DFT results

sodium americium niobium phosphide (Na₅AmNbP₄) (space group Cc, monoclinic) was studied in DFT (r2SCAN), where its volume per atom equals 24.3 Å3/atom. Within DFT (r2SCAN), LaMg₂Zn₂In₂ intermetallic (space group R3̄m, rhombohedral) is found to have a volume per atom of 23.4 Å3/atom. V₈Mo₃ intermetallic (space group C2/m, monoclinic) was studied in DFT (r2SCAN), where its volume per atom equals 13.8 Å3/atom. TiK₂OSe₂ (space group C2/m, monoclinic) was studied in r2SCAN+rVV10, where its volume per atom equals 28.8 Å3/atom.